CsTlO2 (R-3m), neutral Cs vacancy, 28-atom cell, from the pure elements; GGA-PBEsol; formation enthalpy 2.64 eV
MoPd$_{9}$Ag$_{2}$ (P4/mmm), neutral O interstitial defect, 24-atom host supercell, chemical potentials taken from the elemental phases; BLYP (remark: doubtful: it includes the strain energy of another functional's geometry); formation enthalpy 0.94 eV
Sr$_{2}$MnSi$_{2}$O$_{7}$ melilite, neutral Cu interstitial defect, 48-atom host supercell, chemical potentials taken from the elemental phases; r²SCAN; formation enthalpy 3.19 eV
MgLaPtGe$_{2}$ (I-4m2), neutral La-on-Mg antisite defect, 25-atom host supercell, chemical potentials taken from the elemental phases; GGA-PBEsol; formation enthalpy 1.20 eV
ScHfCuGa (F-43m), neutral Ga-on-Sc antisite, 32-atom cell, from the pure elements; r²SCAN; formation enthalpy 1.01 eV
NbFeCo$_{4}$ (F-43m), neutral Nb vacancy, 24-atom host supercell, chemical potentials taken from the elemental phases; MACE-MPA-0 (machine-learned potential); formation enthalpy 3.93 eV
Lu2Ir2O7 (Fd-3m), neutral O vacancy (next to 2 Ir), 44-atom cell, from the pure elements; HSE (remark: doubtful: it includes the strain energy of another functional's geometry); formation enthalpy 3.09 eV
CsRb$_{2}$MgBr$_{5}$ (Immm), neutral Br vacancy (next to 2 Mg), 36-atom host supercell, chemical potentials taken from the elemental phases; PET-OMat-S (machine-learned potential); formation enthalpy 2.99 eV
Ba$_{3}$ZrTi$_{2}$O$_{9}$ (Amm2), neutral Zr interstitial, 30-atom host supercell, chemical potentials taken from the elemental phases; DFT-LDA (remark: doubtful: it includes the strain energy of another functional's geometry); formation enthalpy 4.60 eV
TaNbP$_{2}$ (C2), neutral Nb vacancy (site 2 of 2), 36-atom host supercell, chemical potentials taken from the elemental phases; BLYP (remark: doubtful: it includes the strain energy of another functional's geometry); formation enthalpy 3.30 eV
Sr$_{2}$NiCuP$_{2}$ (P-6m2), neutral P vacancy (next to 3 Cu), 24-atom host supercell, chemical potentials taken from the elemental phases; GGA-PBEsol; formation enthalpy 3.24 eV
Cr3GaHfSe8 (R3m), neutral Se vacancy (next to 2 Cr and 1 Hf), 26-atom cell, from the pure elements; HSE (remark: doubtful: it includes the strain energy of another functional's geometry); formation enthalpy 2.57 eV
CrNiN$_{2}$ (I-42d), neutral N vacancy, 32-atom host supercell, chemical potentials taken from the elemental phases; MACE-MPA-0 (machine-learned potential); formation enthalpy 0.92 eV
HfPdSi (P31m), neutral Si vacancy (next to 3 Hf and 6 Pd), 27-atom host supercell, chemical potentials taken from the elemental phases; MACE-MPA-0 (machine-learned potential); formation enthalpy 1.72 eV
Y$_{2}$VAsO$_{8}$ (I-4m2), neutral O interstitial, 36-atom host supercell, chemical potentials taken from the elemental phases; BEEF-vdW (remark: doubtful: it includes the strain energy of another functional's geometry); formation enthalpy 1.53 eV
NbCo7 (Fm-3m), neutral Co-on-Nb antisite, 32-atom cell, Nb-rich; DFT-LDA (remark: doubtful: it includes the strain energy of another functional's geometry); formation enthalpy 0.74 eV
HfGeO$_{4}$ (hafnium germanate) (Cmmm), neutral Ge vacancy, 24-atom host supercell, chemical potentials taken from the elemental phases; r²SCAN; formation enthalpy 11.34 eV
ThCdNAs (R-3m), neutral Cd vacancy, 32-atom host supercell, chemical potentials taken from the elemental phases; r²SCAN; formation enthalpy 1.57 eV
Cd$_{2}$Hg$_{3}$S$_{3}$Se$_{2}$ (Imm2), neutral Li interstitial defect, 30-atom host supercell, chemical potentials taken from the elemental phases; GGA-PBEsol; formation enthalpy -0.80 eV
La$_{2}$Ag$_{3}$InAl$_{4}$ (P-4m2), neutral Ag-on-La antisite defect, 30-atom host supercell, chemical potentials taken from the elemental phases; TM (remark: doubtful: it includes the strain energy of another functional's geometry); formation enthalpy 3.83 eV
SnGe4S2Se3 (R3m), neutral Ge vacancy (site 1 of 4), 40-atom cell, from the pure elements; HSE (remark: doubtful: it includes the strain energy of another functional's geometry); formation enthalpy -0.13 eV
YNi3AlB (P6/mmm), neutral Ni-on-B antisite, 36-atom cell, from the pure elements; r2SCAN+rVV10; formation enthalpy 2.38 eV
InAl$_{5}$P$_{6}$ (C222), neutral Cu interstitial defect, 24-atom host supercell, chemical potentials taken from the elemental phases; DFT-LDA (remark: doubtful: it includes the strain energy of another functional's geometry); formation enthalpy 1.56 eV
Zr$_{8}$Ga$_{4}$CN$_{3}$ (P-3m1), neutral Zr vacancy (site 3 of 4), 48-atom host supercell, chemical potentials taken from the elemental phases; r2SCAN+SOC; formation enthalpy 3.55 eV